Crystal & System & Method & Remark & Result \\
\hline
hydroxylated α-cristobalite SiO2(101) (4.9 OH/nm², single silanols) & etch step (*O)3Si(CF3) + HCl(g) → (*O)3SiCl + CHF3(g) (HCl replacing CF3), supercell cross-section 1.63 nm² & transition-state theory on HSE06-D3(BJ)//r2SCAN+rVV10 & r2SCAN+rVV10 missed its lab check on barriers & log10 of the rate of crossing the barrier in s⁻¹ (from the gas at 1 Torr, per free site, 25 °C) -37.6; log10 of the rate of crossing the barrier in s⁻¹ (from the gas at 1 Torr, per free site, 250 °C) -20.2; log10 of the rate of crossing the barrier in s⁻¹ (from the gas at 1 Torr, per free site, 600 °C) -10.8; log10 of the rate constant of crossing the barrier in s⁻¹ (from the adsorbed state, 25 °C) -32.5; log10 of the rate constant of crossing the barrier in s⁻¹ (from the adsorbed state, 250 °C) -13.2; log10 of the rate constant of crossing the barrier in s⁻¹ (from the adsorbed state, 600 °C) -3.0 \\
clean Si(001)-2×1 covered by a two-atomic-layer Ge overlayer & reaction Si2H6(g) → Si2H5* + H* (dissociative adsorption) at the two atoms of one dimer (bare Ge and bare Ge), periodic surface cell, 2.36 nm² & transition-state theory on rev-vdW-DF2//r2SCAN+rVV10 & r2SCAN+rVV10 missed its lab check on barriers & log10 of the rate of crossing the barrier in s⁻¹ (from the gas at 1 Torr, per free site, 400 °C) 0.2; log10 of the rate of crossing the barrier in s⁻¹ (from the gas at 1 Torr, per free site, 600 °C) 0.5; log10 of the rate of crossing the barrier in s⁻¹ (from the gas at 1 Torr, per free site, 800 °C) 0.8; log10 of the rate of crossing the barrier in s⁻¹ (from the gas at 1 Torr, per free site, 1000 °C) 1.1; log10 of the rate constant of crossing the barrier in s⁻¹ (from the adsorbed state, 400 °C) 7.5; log10 of the rate constant of crossing the barrier in s⁻¹ (from the adsorbed state, 600 °C) 8.5 \\
Si(100)-(2×1), with one H on each dimer atom & reaction Si-H* + SiHCl3 → Si-SiHCl2* + HCl (ligand exchange on a hydrogen-ended surface), 1.18 nm² cell & transition-state theory on rev-vdW-DF2//r2SCAN+rVV10 & not checked against measurements & log10 of the rate of crossing the barrier in s⁻¹ (from the gas at 1 Torr, per free site, 100 °C) -18.6; log10 of the rate of crossing the barrier in s⁻¹ (from the gas at 1 Torr, per free site, 200 °C) -14.3; log10 of the rate of crossing the barrier in s⁻¹ (from the gas at 1 Torr, per free site, 300 °C) -11.5; log10 of the rate of crossing the barrier in s⁻¹ (from the gas at 1 Torr, per free site, 400 °C) -9.5; log10 of the rate constant of crossing the barrier in s⁻¹ (from the adsorbed state, 100 °C) -10.7; log10 of the rate constant of crossing the barrier in s⁻¹ (from the adsorbed state, 200 °C) -5.8 \\
Cl-Ge(100) surface (2×1, 1 Cl on each dimer atom) & etch step (*Ge)2(*GeCl)GeCl + H2O(g) → (*Ge)2(*GeCl)Ge(OH) + HCl(g) (H2O replacing Cl), supercell cross-section 1.28 nm² & transition-state theory on HSE06-D3(BJ)//r2SCAN+rVV10 & r2SCAN+rVV10 missed its lab check on barriers; the products lie above the transition state & log10 of the rate of crossing the barrier in s⁻¹ (from the gas at 1 Torr, per free site, 25 °C) -5.5; log10 of the rate of crossing the barrier in s⁻¹ (from the gas at 1 Torr, per free site, 250 °C) -2.4; log10 of the rate of crossing the barrier in s⁻¹ (from the gas at 1 Torr, per free site, 600 °C) -0.6; log10 of the rate constant of crossing the barrier in s⁻¹ (from the adsorbed state, 25 °C) -2.8; log10 of the rate constant of crossing the barrier in s⁻¹ (from the adsorbed state, 250 °C) 3.5; log10 of the rate constant of crossing the barrier in s⁻¹ (from the adsorbed state, 600 °C) 6.8 \\
amorphous Si3N4 with 4.3 F and 4.3 NH per nm² & etch step (*N)2SiF2 + H2O(g) → (*N)SiF2(OH) + *NH (H2O breaking the Si-N back bond; once the site has reacted with 1 HF), at a site where one Si atom starts bonded to F at 1.58, F at 1.58, N at 1.73, N at 1.74 Å, 1.16 nm² cell & transition-state theory on ωB97M-V//r2SCAN+rVV10 & r2SCAN+rVV10 missed its lab check on barriers; its edge-sharing tetrahedra may be unusually reactive; one patch of a glass that a learned potential made; one site of one small amorphous model; the surface is metastable, as it has a lower form & log10 of the rate of crossing the barrier in s⁻¹ (from the gas at 1 Torr, per free site, 25 °C) -15.8; log10 of the rate of crossing the barrier in s⁻¹ (from the gas at 1 Torr, per free site, 250 °C) -8.2; log10 of the rate of crossing the barrier in s⁻¹ (from the gas at 1 Torr, per free site, 600 °C) -4.0; log10 of the rate constant of crossing the barrier in s⁻¹ (from the adsorbed state, 25 °C) -14.0; log10 of the rate constant of crossing the barrier in s⁻¹ (from the adsorbed state, 250 °C) -3.1; log10 of the rate constant of crossing the barrier in s⁻¹ (from the adsorbed state, 600 °C) 2.6 \\